Computed values

When trigonal CdAm6Si2S14 (space group P3) is calculated with DFT (r2SCAN), the Vzz at the Cd nucleus is 1.02 ×10²¹ V/m² and the ηQ(Cd) is 0.00.